Q: What does GGA-PBEsol give for ZrTa2C3 (P-3m1)?
A: The ρ(300 K) is 17.1 μΩ cm.